Simulation summary

orthorhombic ScWMo2 (#44) was studied in r2SCAN, where its ρ × λ (worst axis) equals 13.2 ×10⁻¹⁶ Ω m². Within r2SCAN+rVV10 shifted to the HSE06 gap, monoclinic BaGeP2 (#15) is found to have a long-wavelength refractive index of 2.97, an ε_inf of 8.83, a n(589 nm) of 3.45, an optical birefringence (λ → ∞) of 0.004, a Δn(589 nm) of 0.056 and a photon energy hν at the 1 per micron onset of direct absorption of 2.01 eV.